Relaxed structures from a DFT study of the reaction Zn-O + H2 → Zn-H + H-O of one molecule with one Zn-O bond in amorphous ZnSnO3

They can include metastable forms, forms that only their symmetry keeps from distorting, and reference structures, such as a clean host or a free molecule. Many lattices were held, and may come from another functional. Learned potentials proposed many of the starting structures, and made any amorphous part.

A cell of the film with the gas or its products, at a minimum along the reaction's path (2 H, 63 O, 21 Sn and 21 Zn atoms), relaxed in r2SCAN+rVV10:
107
Lattice="10.8357 0.1535 0.0463 0.1577 10.8303 0.1235 0.0515 0.1211 10.7823" pbc="T T T"
Zn 6.111 5.073 0.224
Sn 9.122 2.703 0.318
O 1.337 8.965 0.34
O 5.318 1.091 0.402
Sn 0.815 4.477 0.353
O 9.199 6.726 0.528
O 7.398 10.277 0.649
Sn 3.858 2.508 0.686
O 4.078 9.384 0.653
Zn 3.846 7.425 0.878
O 2.683 4.206 1.059
Zn 7.776 8.037 1.126
O 9.57 9.025 1.132
O 7.622 4.152 1.224
O 0.182 2.779 1.3
Zn 2.28 10.427 1.283
Sn 0.181 7.513 1.406
Sn 5.596 10.199 1.646
O 5.055 6.04 1.726
Sn 9.205 10.815 1.834
O 8.249 1.776 1.896
Zn 8.899 5.365 1.962
O 2.667 1.524 2.244
O 2.605 6.879 2.302
O 6.288 8.502 2.329
Zn 6.71 2.887 2.417
O 4.791 3.255 2.351
O 10.835 5.744 2.401
Sn 3.545 4.946 2.754
O 10.769 0.502 2.863
Sn 0.858 2.178 3.119
O 7.916 6.605 3.055
O 2.858 9.9 3.113
O 5.33 0.249 3.302
O 0.345 8.346 3.292
Sn 5.933 6.864 3.445
O 8.582 10.11 3.645
O 2.035 3.89 3.679
Sn 2.315 8.138 3.93
Sn 3.47 0.703 3.974
O 10.26 3.512 4.037
O 7.039 2.377 4.305
O 4.899 5.27 4.29
Zn 7.071 0.43 4.381
Sn 0.475 5.069 4.434
O 4.319 7.987 4.367
H 8.178 4.891 4.582
Zn 8.621 7.512 4.648
Sn 10.446 10.139 4.61
O 1.678 1.286 4.843
O 2.02 6.36 4.801
Zn 8.779 2.785 5.001
Zn 5.578 3.513 4.955
O 4.208 2.179 5.235
O 6.737 7.559 5.202
H 7.832 4.81 5.258
O 10.04 6.439 5.432
O 9.588 0.933 5.519
O 1.361 9.338 5.463
Sn 5.327 8.846 5.872
O 9.461 8.948 5.944
O 3.921 10.367 5.913
Zn 2.535 2.932 6.089
O 6.591 10.38 6.166
O 1.083 4.207 6.261
O 6.394 4.392 6.479
Zn 2.405 5.796 6.61
Zn 4.773 1.067 6.808
Zn 5.282 5.857 6.776
Sn 2.091 10.532 6.925
O 8.566 2.912 6.978
Sn 10.276 7.528 7.213
O 3.759 4.719 7.293
Zn 7.954 9.508 7.258
O 4.959 7.627 7.362
Sn 9.639 1.313 7.511
O 2.741 1.433 7.489
O 1.461 7.171 7.491
O 8.255 7.762 7.929
O 0.353 10.604 7.865
Zn 0.152 4.163 8.016
O 5.871 1.805 8.129
Sn 6.997 3.461 8.11
O 9.884 5.819 8.175
O 2.783 9.501 8.512
O 8.525 10.847 8.573
O 10.711 2.499 8.652
O 5.658 10.026 9.046
Zn 1.707 2.068 9.081
O 10.613 8.419 9.091
Zn 3.552 4.965 9.22
O 7.089 5.107 9.153
Zn 5.453 8.019 9.206
O 1.757 4.08 9.369
Sn 1.808 7.922 9.354
Sn 8.505 6.481 9.486
Sn 6.741 0.629 9.604
O 7.774 2.386 9.72
Zn 3.897 10.567 9.694
O 3.64 7.018 9.774
Zn 10.338 10.13 9.845
O 4.86 3.891 10.191
O 9.864 4.515 10.369
O 6.775 7.285 10.418
O 2.745 1.205 10.45
O 1.116 6.526 10.734
O 9.918 0.874 10.797

A cell of the film after the reaction (2 H, 63 O, 21 Sn and 21 Zn atoms), relaxed in r2SCAN+rVV10:
107
Lattice="10.8357 0.1535 0.0463 0.1577 10.8303 0.1235 0.0515 0.1211 10.7823" pbc="T T T"
Sn 9.121 2.755 0.243
Zn 6.151 5.156 0.165
Sn 0.857 4.486 0.278
O 5.309 1.011 0.441
O 1.456 8.939 0.354
Sn 3.918 2.494 0.641
O 9.161 6.788 0.554
O 4.172 9.349 0.689
O 7.424 10.258 0.684
Zn 3.823 7.432 0.831
O 2.767 4.229 0.933
Zn 7.804 8.203 0.855
O 9.668 9.126 1.03
O 7.668 4.185 1.065
O 0.188 2.848 1.258
Zn 2.303 10.479 1.257
Sn 0.208 7.555 1.394
O 5.055 6.06 1.678
Sn 5.649 10.133 1.746
Sn 9.283 10.889 1.828
O 8.302 1.839 1.859
Zn 8.884 5.418 1.964
O 2.697 1.579 2.207
O 4.849 3.308 2.299
O 2.605 6.886 2.271
O 6.529 8.435 2.345
Zn 6.818 3.015 2.372
O 10.824 5.815 2.384
Sn 3.538 4.976 2.682
O 10.826 0.533 2.848
Sn 0.845 2.232 3.096
O 2.906 9.937 3.068
O 0.396 8.425 3.244
O 5.365 0.225 3.365
O 7.678 5.845 3.364
Sn 5.955 6.83 3.398
O 2.029 3.955 3.582
O 8.609 10.224 3.621
Sn 3.469 0.732 3.949
Sn 2.34 8.184 3.894
O 10.266 3.596 4.013
O 4.394 8.061 4.241
O 7.087 2.491 4.262
O 4.812 5.296 4.309
Zn 7.148 0.547 4.414
Sn 0.504 5.153 4.372
Sn 10.416 10.155 4.612
O 1.703 1.374 4.79
Zn 5.531 3.506 4.761
O 2.078 6.413 4.783
Zn 8.771 3.002 5.107
O 4.228 2.187 5.22
Zn 8.308 6.308 5.165
O 6.677 7.376 5.262
O 10.168 6.656 5.355
O 1.391 9.401 5.416
O 9.626 1.069 5.474
H 8.451 4.721 5.703
Sn 5.361 8.865 5.812
O 3.922 10.374 5.895
Zn 2.522 2.944 6.057
O 6.628 10.376 6.139
O 1.09 4.255 6.191
H 7.21 4.553 6.209
O 9.578 9.209 6.163
Zn 5.078 5.906 6.442
O 6.268 4.346 6.513
Zn 2.349 5.825 6.622
Zn 4.718 1.05 6.79
Sn 2.086 10.523 6.937
O 8.202 2.7 7.068
O 3.736 4.708 7.226
Sn 10.324 7.652 7.185
O 4.857 7.637 7.263
Zn 7.94 9.474 7.274
O 2.689 1.458 7.442
Sn 9.56 1.297 7.477
O 1.512 7.285 7.451
Zn 0.183 4.181 7.944
O 8.272 7.702 7.881
O 0.386 10.708 7.939
O 9.993 5.885 8.092
O 5.673 1.7 8.25
Sn 6.723 3.38 8.319
O 2.805 9.539 8.535
O 10.614 2.561 8.582
O 8.526 10.794 8.629
Zn 1.61 2.001 9.047
O 7.154 5.107 9.067
Zn 5.46 7.923 9.092
O 10.635 8.443 9.106
O 5.691 9.922 9.05
Zn 3.562 4.956 9.164
O 1.769 4.051 9.301
Sn 1.83 7.948 9.347
Sn 8.607 6.416 9.45
Sn 6.727 0.536 9.631
O 3.646 6.98 9.733
Zn 3.958 10.543 9.729
O 7.67 2.326 9.797
Zn 10.313 10.166 9.83
O 4.972 3.858 10.053
O 9.882 4.588 10.296
O 6.798 7.255 10.327
O 2.759 1.215 10.402
O 1.098 6.54 10.701
O 9.966 0.949 10.765

A cell of the film with the gas or its products, at a minimum along the reaction's path (2 H, 63 O, 21 Sn and 21 Zn atoms), relaxed in r2SCAN+rVV10:
107
Lattice="10.7481 0.1436 -0.1822 0.1465 10.5261 0.0499 -0.184 0.0464 11.1782" pbc="T T T"
O 6.461 1.864 -0.001
O 6.573 7.458 0.018
O 1.569 6.392 0.553
Sn 4.758 8.166 0.572
Zn 6.199 5.397 0.66
O 0.028 1.172 0.818
O 9.265 3.864 0.813
O 4.502 6.207 0.761
O 5.793 9.911 0.782
Zn 7.824 8.695 1.022
Sn 3.029 5.003 1.173
O 3.346 1.087 1.295
O 9.138 7.035 1.322
O 1.487 3.606 1.385
Sn 0.268 7.61 1.537
O 8.992 10.247 1.552
Zn 5.449 1.268 1.68
O 4.28 3.495 2.01
O 1.148 9.339 1.964
O 7.085 4.915 2.259
O 3.977 8.396 2.414
Sn 10.468 0.424 2.481
Sn 2.641 2.469 2.636
Sn 8.476 3.427 2.565
Zn 2.882 10.085 2.559
O 6.829 7.944 2.694
O 6.845 2.256 3.036
O 3.037 5.542 3.123
O 1.433 1.109 3.376
O 9.629 2.067 3.448
Sn 7.908 6.372 3.367
O 0.761 6.984 3.395
O 4.696 0.288 3.501
O 9.456 5.022 3.469
Zn 5.281 3.29 3.818
H 4.656 5.108 3.777
Sn 5.544 8.987 3.825
Sn 2.833 7.297 4.018
H 5.352 5.099 4.15
O 10.459 9.95 4.209
O 3.505 2.577 4.465
O 2.664 9.249 4.512
O 8.964 7.507 4.63
Zn 7.138 1.358 4.776
O 4.787 7.466 4.849
Sn 0.179 5.621 4.855
O 1.044 3.829 5.011
O 7.257 5.312 5.045
O 7.013 9.848 4.975
Zn 0.261 2.069 5.09
Zn 3.43 0.662 5.168
Sn 9.028 9.406 5.424
O 1.944 6.357 5.592
O 5.962 2.631 5.722
Zn 2.827 3.967 5.775
Zn 1.256 9.565 5.769
O 8.665 0.896 5.955
O 1.561 0.932 6.088
Zn 8.288 6.622 6.353
O 10.085 5.893 6.522
O 4.362 4.937 6.564
O 10.617 8.854 6.598
Sn 6.414 4.352 6.671
Zn 4.633 6.895 6.766
O 4.637 10.593 6.804
O 8.103 8.673 7.124
Zn 6.511 9.857 7.085
O 3.238 8.14 7.231
O 10.505 2.62 7.299
O 6.62 6.338 7.318
Zn 1.661 6.999 7.393
Zn 4.951 1.864 7.513
O 3.079 2.798 7.59
O 8.128 3.664 7.553
Sn 8.714 1.699 7.804
Zn 9.997 4.49 7.807
Sn 1.487 1.633 8.002
O 6.826 0.952 8.216
O 1.956 5.241 8.331
O 5.583 3.534 8.477
Sn 9.69 8.575 8.471
Sn 3.791 9.557 8.461
Sn 3.793 4.565 8.689
O 1.919 10.282 8.655
O 9.87 10.594 8.735
O 5.749 8.975 8.837
O 4.622 6.375 9.033
O 0.724 7.586 8.987
Sn 6.545 6.946 9.253
O 8.595 7.096 9.294
O 4.222 0.827 9.417
O 10.288 4.807 9.776
O 1.31 2.202 9.929
O 8.881 2.197 9.867
Zn 6.998 3.241 9.944
Zn 1.071 5.902 9.889
Sn 6.051 0.243 10.077
Zn 1.437 9.077 10.179
O 7.078 5.133 10.274
O 7.856 9.692 10.329
O 3.302 8.801 10.378
O 3.374 3.986 10.595
Sn 9.277 0.275 10.735
Zn 3.153 1.989 10.703
O 10.437 8.979 10.759
Zn 8.859 5.753 10.912
Sn -0.119 3.027 11.101

A cell of the film after the reaction (2 H, 63 O, 21 Sn and 21 Zn atoms), relaxed in r2SCAN+rVV10:
107
Lattice="10.7481 0.1436 -0.1822 0.1465 10.5261 0.0499 -0.184 0.0464 11.1782" pbc="T T T"
O 6.441 1.869 0.03
O 6.568 7.467 0.002
O 1.569 6.406 0.519
Sn 4.738 8.153 0.544
Zn 6.203 5.434 0.688
O 5.749 9.92 0.746
O 0.038 1.178 0.825
O 9.214 3.877 0.829
O 4.489 6.194 0.764
Zn 7.697 8.883 0.956
Sn 3.001 4.997 1.157
O 9.2 7.097 1.232
O 3.31 1.102 1.297
O 1.442 3.609 1.388
Sn 0.352 7.664 1.516
O 8.992 10.28 1.535
Zn 5.4 1.339 1.697
O 4.242 3.494 1.959
O 1.169 9.393 1.969
O 7.14 5.08 2.311
O 3.98 8.368 2.4
Sn 10.451 0.466 2.482
Sn 2.6 2.48 2.646
Sn 8.435 3.488 2.622
O 6.865 8.056 2.602
Zn 2.909 10.091 2.575
Sn 8.231 6.62 2.976
O 6.766 2.38 3.083
O 2.888 5.51 3.092
O 1.413 1.112 3.405
O 9.512 5.089 3.426
O 0.693 7.043 3.417
O 4.675 0.261 3.464
O 9.607 2.11 3.453
Zn 5.183 3.564 3.745
Sn 5.559 8.977 3.808
Sn 2.879 7.26 3.995
H 5.207 5.06 4.233
O 10.399 9.94 4.173
O 3.547 2.546 4.431
O 2.675 9.207 4.507
H 6.544 5.106 4.609
O 8.76 7.547 4.626
Zn 7.012 1.415 4.796
Sn 0.272 5.553 4.823
O 4.836 7.421 4.813
O 1.098 3.763 4.981
O 6.969 9.896 4.97
Zn 0.215 2.046 5.127
O 7.379 4.944 5.149
Zn 3.435 0.654 5.162
Sn 8.966 9.446 5.412
O 1.986 6.333 5.576
Zn 1.219 9.541 5.696
Zn 2.889 3.884 5.767
O 8.623 0.928 5.945
O 5.889 2.513 5.921
O 1.543 0.897 6.078
Zn 8.246 6.552 6.256
O 10.059 5.849 6.433
O 10.572 8.844 6.543
O 4.343 4.895 6.643
Zn 4.638 6.85 6.728
Sn 6.367 4.227 6.829
O 4.599 10.542 6.803
O 8.058 8.676 7.104
Zn 6.48 9.872 7.084
O 3.251 8.085 7.22
O 10.48 2.609 7.253
O 6.62 6.282 7.283
Zn 1.66 6.987 7.371
Zn 4.869 1.82 7.563
O 3.033 2.777 7.602
O 8.114 3.655 7.706
Sn 8.694 1.686 7.813
Zn 10.006 4.487 7.78
Sn 1.45 1.6 7.989
O 6.81 0.941 8.233
O 1.905 5.233 8.311
Sn 9.659 8.569 8.41
Sn 3.778 9.515 8.444
O 5.52 3.494 8.602
O 1.908 10.249 8.624
Sn 3.742 4.565 8.707
O 9.872 10.581 8.716
O 5.737 8.965 8.836
O 0.685 7.58 8.945
O 4.614 6.362 9.043
Sn 6.526 6.948 9.227
O 8.577 7.101 9.27
O 4.181 0.813 9.412
O 10.279 4.795 9.763
O 1.248 2.164 9.914
O 8.885 2.174 9.888
Zn 1.045 5.908 9.87
Zn 7.017 3.243 10
Sn 6.023 0.278 10.067
Zn 1.416 9.073 10.128
O 7.058 5.145 10.288
O 7.845 9.734 10.307
O 3.273 8.767 10.354
O 3.265 3.983 10.584
Sn 9.3 0.272 10.724
Zn 3.087 1.974 10.698
Zn 8.855 5.742 10.828
O 10.451 8.982 10.764
Sn 10.596 3.173 10.935

A cell of the film with the gas or its products, at a minimum along the reaction's path (2 H, 63 O, 21 Sn and 21 Zn atoms), relaxed in r2SCAN+rVV10:
107
Lattice="10.8357 0.1535 0.0463 0.1577 10.8303 0.1235 0.0515 0.1211 10.7823" pbc="T T T"
Zn 6.067 5.129 0.131
Sn 9.005 2.775 0.228
O 5.319 1.056 0.342
Sn 0.783 4.496 0.276
O 1.381 8.975 0.328
Sn 3.89 2.506 0.595
O 9.15 6.781 0.614
O 7.438 10.285 0.623
O 4.104 9.402 0.687
Zn 3.753 7.496 0.927
Zn 7.794 8.198 0.88
O 2.667 4.228 0.95
O 7.602 4.205 1.028
O 9.648 9.126 1.058
O 0.089 2.862 1.242
Zn 2.276 10.487 1.239
Sn 0.196 7.548 1.433
Sn 5.668 10.154 1.639
O 4.984 6.101 1.677
Sn 9.218 10.912 1.818
O 8.21 1.867 1.867
Zn 8.821 5.416 1.999
O 2.65 1.546 2.135
O 4.809 3.302 2.221
O 2.491 6.903 2.292
O 6.456 8.416 2.298
O 10.774 5.791 2.417
Zn 6.748 3.094 2.453
Sn 3.543 4.923 2.658
O 10.776 0.516 2.81
Sn 0.814 2.2 3.028
O 2.834 9.925 3.057
O 5.343 0.213 3.262
O 0.334 8.383 3.297
O 7.525 5.659 3.359
Sn 5.887 6.831 3.45
O 2.001 3.918 3.573
O 8.562 10.252 3.614
Sn 3.47 0.706 3.886
Sn 2.314 8.191 3.92
O 10.281 3.551 4.072
O 6.999 2.501 4.328
O 4.711 5.298 4.26
O 4.342 8.067 4.289
Zn 7.022 0.529 4.379
Sn 0.525 5.124 4.38
Sn 10.379 10.098 4.587
O 1.657 1.317 4.707
O 2.001 6.452 4.85
O 4.186 2.223 5.03
Zn 8.794 2.748 4.96
Zn 5.617 3.748 5.066
Zn 8.204 5.972 5.129
O 6.769 7.525 5.173
O 10.018 6.383 5.415
O 1.37 9.381 5.425
O 9.701 0.962 5.497
Zn 2.423 2.835 5.792
Sn 5.346 8.879 5.831
O 3.927 10.406 5.875
O 9.578 9.084 6.127
O 6.665 10.335 6.091
O 1.296 4.311 6.229
O 7.027 4.849 6.2
Zn 2.551 5.899 6.606
Zn 4.625 1.33 6.768
O 8.525 2.828 6.912
Sn 2.107 10.503 6.916
O 4.944 3.646 7.071
H 4.524 4.518 7.207
Zn 6.612 6.476 7.167
Sn 10.285 7.548 7.159
Zn 7.972 9.478 7.222
O 2.672 1.485 7.362
O 5.113 7.678 7.382
Sn 9.643 1.281 7.495
O 1.459 7.218 7.482
H 3.709 5.594 7.666
O 6.057 1.606 7.927
Sn 6.884 3.475 7.867
Zn 0.224 4.193 7.885
O 8.157 7.627 7.872
O 0.437 10.669 7.98
O 9.92 5.823 8.092
O 2.832 9.5 8.5
O 10.69 2.576 8.562
O 8.575 10.779 8.596
O 7.047 5.168 8.905
Zn 1.664 2.059 8.995
O 10.525 8.395 9.084
O 5.699 9.986 9.145
O 1.757 4.13 9.291
Sn 1.749 7.986 9.344
Zn 5.388 8.053 9.273
Zn 3.474 5.129 9.364
Sn 8.607 6.346 9.53
Sn 6.769 0.647 9.551
O 7.705 2.461 9.601
Zn 3.944 10.578 9.694
O 3.59 7.1 9.819
Zn 10.246 10.132 9.85
O 4.823 3.948 10.091
O 2.757 1.24 10.339
O 9.812 4.602 10.285
O 6.804 7.211 10.354
O 9.856 0.968 10.741
O 1.047 6.552 10.705

A cell of the film after the reaction (2 H, 63 O, 21 Sn and 21 Zn atoms), relaxed in r2SCAN+rVV10:
107
Lattice="10.8357 0.1535 0.0463 0.1577 10.8303 0.1235 0.0515 0.1211 10.7823" pbc="T T T"
Zn 6.069 5.139 0.115
Sn 9.001 2.789 0.237
Sn 0.799 4.488 0.261
O 1.373 8.975 0.315
O 5.308 1.054 0.35
Sn 3.885 2.514 0.59
O 9.158 6.784 0.622
O 7.434 10.293 0.623
O 4.108 9.398 0.669
Zn 3.74 7.488 0.913
Zn 7.802 8.207 0.875
O 2.664 4.22 0.961
O 7.604 4.214 1.028
O 9.651 9.134 1.062
Zn 2.285 10.482 1.224
O 0.085 2.872 1.251
Sn 0.2 7.545 1.434
Sn 5.66 10.147 1.637
O 4.983 6.097 1.661
Sn 9.223 10.922 1.815
O 8.205 1.872 1.873
Zn 8.841 5.415 2.002
O 2.652 1.558 2.142
O 4.808 3.297 2.223
O 2.485 6.909 2.287
O 6.464 8.416 2.292
O 10.783 5.796 2.428
Zn 6.748 3.123 2.467
Sn 3.544 4.922 2.656
O 10.777 0.528 2.813
Sn 0.817 2.211 3.037
O 2.838 9.932 3.05
O 5.344 0.204 3.264
O 0.336 8.395 3.295
O 7.537 5.647 3.358
Sn 5.899 6.816 3.423
O 2.01 3.917 3.58
O 8.564 10.256 3.613
Sn 3.474 0.721 3.874
Sn 2.313 8.197 3.917
O 10.283 3.557 4.085
O 4.725 5.294 4.247
Zn 7.036 0.545 4.339
O 6.99 2.511 4.334
O 4.348 8.05 4.251
Sn 0.539 5.125 4.391
Sn 10.384 10.105 4.587
O 1.68 1.326 4.715
O 2.011 6.46 4.854
Zn 8.787 2.758 4.962
O 4.24 2.176 5.103
Zn 5.589 3.758 5.118
Zn 8.207 5.978 5.132
O 6.786 7.534 5.143
O 10.023 6.396 5.406
O 1.369 9.394 5.427
O 9.728 0.974 5.489
Zn 2.454 2.801 5.846
Sn 5.349 8.832 5.799
O 3.92 10.349 5.848
O 9.555 9.107 6.126
O 6.599 10.385 6.105
O 1.322 4.301 6.226
O 7.049 4.837 6.197
Zn 4.873 1.018 6.624
Zn 2.574 5.903 6.609
O 8.462 2.758 6.905
Sn 2.116 10.515 6.92
O 4.979 3.872 7.142
Sn 10.273 7.56 7.146
Zn 6.585 6.43 7.19
Zn 7.943 9.479 7.229
O 2.737 1.469 7.384
O 5.127 7.674 7.375
Sn 9.647 1.268 7.488
O 1.443 7.232 7.468
H 4.401 3.245 7.609
H 3.727 5.619 7.643
O 8.145 7.624 7.847
Sn 6.89 3.487 7.89
Zn 0.25 4.214 7.885
O 5.915 1.678 8.032
O 0.442 10.661 7.993
O 9.918 5.825 8.077
O 10.699 2.583 8.515
O 2.835 9.496 8.493
O 8.548 10.79 8.583
O 7.074 5.179 8.92
Zn 1.658 2.038 8.985
O 10.499 8.384 9.088
O 5.7 9.996 9.112
O 1.776 4.113 9.283
Zn 3.502 5.135 9.254
Sn 1.745 7.98 9.333
Zn 5.38 8.063 9.274
Sn 8.628 6.373 9.525
Sn 6.757 0.659 9.565
O 7.707 2.466 9.604
Zn 3.942 10.592 9.672
O 3.592 7.107 9.81
Zn 10.247 10.127 9.86
O 4.811 3.954 10.079
O 2.745 1.235 10.35
O 9.824 4.602 10.276
O 6.815 7.232 10.344
O 9.851 0.978 10.732
O 1.047 6.548 10.698

A cell of the film with the gas or its products, at a minimum along the reaction's path (2 H, 63 O, 21 Sn and 21 Zn atoms), relaxed in r2SCAN+rVV10:
107
Lattice="10.8357 0.1535 0.0463 0.1577 10.8303 0.1235 0.0515 0.1211 10.7823" pbc="T T T"
H 1.491 0.616 0.075
Sn 0.9 4.352 0.147
H 0.716 0.506 0.181
Zn 6.164 5.146 0.17
Sn 9.065 2.754 0.303
O 5.459 1.015 0.448
O 1.593 8.699 0.51
Sn 4.033 2.487 0.639
O 9.152 6.691 0.646
O 4.376 9.202 0.554
O 7.483 10.198 0.595
Zn 3.747 7.398 0.909
Zn 7.843 8.146 0.918
O 2.729 4.125 0.973
O 9.745 9.069 1.024
O 7.678 4.16 1.108
O 0.187 2.785 1.223
Sn 0.205 7.422 1.451
Zn 1.853 10.303 1.622
O 5.082 6.043 1.706
Sn 5.724 10.064 1.68
Sn 9.232 10.825 1.794
O 8.295 1.799 1.919
O 2.745 1.476 2.135
Zn 8.844 5.376 2.123
O 4.867 3.24 2.338
O 2.609 6.767 2.369
O 6.595 8.378 2.42
Zn 6.815 3.031 2.473
O 10.737 5.812 2.55
O 0.076 0.284 2.681
Sn 3.58 4.885 2.674
Sn 0.929 2.201 3.015
O 3.022 9.822 3.068
O 5.422 0.163 3.297
O 0.463 8.397 3.258
O 7.571 5.533 3.542
Sn 5.957 6.749 3.471
O 2.041 3.908 3.608
O 8.67 10.189 3.613
Sn 3.555 0.685 3.901
O 10.314 3.488 3.993
Sn 2.404 8.097 3.953
O 7.084 2.412 4.34
O 4.749 5.247 4.299
O 4.413 7.982 4.335
Zn 7.129 0.458 4.363
Sn 0.488 5.076 4.426
Sn 10.492 10.054 4.579
O 1.746 1.299 4.67
Zn 8.873 2.698 4.925
Zn 5.629 3.612 4.946
O 1.917 6.432 4.918
O 4.287 2.192 5.149
O 6.712 7.348 5.301
Zn 8.083 5.908 5.429
O 1.484 9.364 5.41
O 9.754 0.928 5.459
O 9.942 6.258 5.517
Zn 2.493 2.825 5.833
Sn 5.423 8.836 5.854
O 4.005 10.349 5.886
O 9.676 9.031 6.084
O 6.725 10.322 6.099
O 1.197 4.185 6.206
O 6.744 4.619 6.313
Zn 2.536 5.748 6.625
Zn 4.761 1.096 6.785
Zn 5.467 5.982 6.848
O 8.723 2.905 6.916
Sn 2.187 10.385 6.982
Sn 10.348 7.506 7.183
Zn 8.065 9.446 7.189
O 2.765 1.383 7.287
O 4.01 4.808 7.287
O 4.989 7.738 7.416
Sn 9.767 1.264 7.456
O 1.532 7.15 7.51
Zn 0.164 4.12 7.878
O 8.324 7.694 7.901
O 0.437 10.537 7.908
O 5.968 1.879 7.982
Sn 7.131 3.496 7.983
O 9.977 5.803 8.168
O 8.574 10.843 8.525
O 10.864 2.47 8.558
O 2.826 9.465 8.634
Zn 1.917 2.182 8.842
O 7.148 5.135 9.032
O 5.682 10.117 8.956
O 1.864 4.154 9.176
Zn 3.708 4.984 9.203
O 10.635 8.347 9.151
Zn 5.441 8.113 9.273
Sn 1.826 7.85 9.404
Sn 6.759 0.671 9.546
Sn 8.61 6.432 9.497
O 7.804 2.409 9.636
O 3.657 6.963 9.797
Zn 10.15 10.073 9.754
Zn 3.94 10.541 9.819
O 3.089 1.447 10.128
O 4.999 3.92 10.185
O 9.897 4.493 10.264
O 6.833 7.271 10.35
O 9.82 0.897 10.712
O 1.071 6.419 10.751

A cell of the film with the gas or its products, at a minimum along the reaction's path (2 H, 63 O, 21 Sn and 21 Zn atoms), relaxed in r2SCAN+rVV10:
107
Lattice="10.8357 0.1535 0.0463 0.1577 10.8303 0.1235 0.0515 0.1211 10.7823" pbc="T T T"
Sn 0.906 4.367 0.151
Zn 6.2 5.141 0.18
Sn 9.093 2.757 0.281
H 2.757 10.601 0.318
O 5.298 0.961 0.447
O 1.464 8.706 0.505
O 9.096 6.675 0.634
H 3.597 9.495 0.646
O 7.438 10.256 0.578
Sn 4 2.557 0.678
O 4.443 8.96 0.693
Zn 3.751 7.098 0.842
Zn 7.806 8.165 0.899
O 2.737 4.212 1.005
O 9.645 9.063 1.037
O 7.703 4.166 1.115
O 0.183 2.831 1.259
Sn 0.12 7.429 1.438
Zn 1.742 10.412 1.586
O 5.132 5.982 1.742
Sn 5.743 10.091 1.728
Sn 9.237 10.85 1.765
O 8.273 1.805 1.878
Zn 8.84 5.369 2.147
O 2.717 1.571 2.177
O 4.869 3.252 2.384
O 2.637 6.74 2.382
O 6.617 8.404 2.429
Zn 6.829 3.07 2.475
O 10.713 5.838 2.562
O 0.077 0.309 2.655
Sn 3.579 4.879 2.763
Sn 0.906 2.242 3.05
O 2.978 9.867 3.033
O 0.434 8.409 3.237
O 5.398 0.173 3.336
Sn 5.976 6.771 3.469
O 7.569 5.533 3.576
O 8.649 10.223 3.588
O 2.022 3.934 3.661
Sn 3.511 0.71 3.904
Sn 2.39 8.122 3.905
O 10.284 3.533 4.001
O 7.067 2.432 4.328
O 4.41 8.011 4.275
Zn 7.131 0.482 4.371
Sn 0.463 5.122 4.44
O 4.769 5.282 4.364
Sn 10.463 10.066 4.554
O 1.71 1.327 4.709
Zn 8.844 2.753 4.926
O 1.906 6.471 4.916
Zn 5.629 3.607 4.969
O 4.261 2.21 5.163
O 6.71 7.408 5.281
O 9.703 0.955 5.419
O 1.444 9.374 5.376
Zn 8.042 5.936 5.487
O 9.906 6.308 5.51
Sn 5.387 8.866 5.813
Zn 2.49 2.868 5.885
O 3.957 10.356 5.857
O 9.625 9.086 6.073
O 6.655 10.384 6.12
O 1.14 4.21 6.222
O 6.697 4.657 6.356
Zn 2.436 5.776 6.668
Zn 5.32 5.984 6.714
Zn 4.77 1.083 6.752
O 8.618 2.898 6.906
Sn 2.132 10.391 6.948
O 3.922 4.772 7.233
Sn 10.291 7.557 7.164
Zn 8.012 9.488 7.178
O 2.751 1.353 7.328
Sn 9.683 1.266 7.417
O 4.918 7.746 7.352
O 1.468 7.211 7.504
O 8.243 7.722 7.835
Zn 10.909 4.33 7.938
O 0.377 10.56 7.876
O 5.903 1.913 8.009
Sn 7.078 3.527 8.027
O 9.899 5.86 8.151
O 10.764 2.503 8.49
O 8.507 10.862 8.533
O 2.771 9.486 8.619
Zn 1.775 2.255 8.787
O 5.511 10.181 9.012
O 1.805 4.245 9.138
O 7.163 5.147 9.096
Zn 3.69 4.934 9.16
Zn 5.338 8.149 9.211
O 10.542 8.371 9.151
Sn 1.756 7.875 9.411
Sn 8.553 6.531 9.47
Sn 6.686 0.689 9.552
Zn 3.77 10.865 9.61
O 7.763 2.406 9.669
O 3.606 6.961 9.731
Zn 10.206 10.144 9.748
O 3.04 1.773 10.039
O 5.002 3.964 10.205
O 9.927 4.477 10.227
O 6.775 7.362 10.308
O 9.935 0.915 10.731
O 1.038 6.434 10.756
